CH3 adsorbed on Ru/Si-terminated CsCl-type RuSi(110) precovered with 3.1 PF3 per nm², 0.97 nm² cell
functional: rev-vdW-DF2
remark: this method missed its lab check on clean surfaces
adsorption energy E_ads (negative = bound): -1.79 eV
ΔE_ads relative to the clean surface (positive = weaker adsorption): 0.05 eV

wurtzite ZnO with In on 8.33% of the cation sites and compensating vacancies on 4.17% of the cation sites, stress-free, one quasi-random Zn42In4O48 cell
functional: r2SCAN+rVV10
remark: not checked against measurements
static dielectric constant perpendicular to c at fixed strain: 8.91
static dielectric constant parallel to c at constant strain, ε∥^S: 11.92